First-principles data

With r2SCAN+U, we obtain for A-site-ordered perovskite Cu₃ErFe₄O₁₂ an elastic stiffness constant C11 of 345 GPa, an elastic stiffness constant C12 of 147 GPa and an elastic stiffness constant C44 of 104 GPa.
Calculations on TaPd4Pt4 [I4/mmm] with DFT-r2SCAN yield an elastic stiffness constant C11 of 349 GPa, an elastic stiffness constant C12 of 140 GPa, an elastic stiffness constant C13 of 200 GPa, an elastic stiffness constant C33 of 302 GPa, an elastic stiffness constant C44 of 104 GPa and an elastic stiffness constant C66 of 45.2 GPa.